Simulation summary

According to LDA, CsZnSbBrCl5 (P1) (remark: doubtful: it includes the strain energy of another functional's geometry) has a mixing enthalpy with respect to P312 CsZnSbCl6 and P312 CsZnSbBr6 of -0.697 meV/atom.